Simulation summary

[RPBE] NiLaSi2 (110) [Cmcm]: DFT-RPBE CH4 dissociation barrier starting from the gas-phase molecule = 0.98 eV, E_TS for CH4 dissociation in RPBE = 0.98 eV, final-state energy E_FS for CH4 dissociation (adjacent fragments, RPBE) = 0.50 eV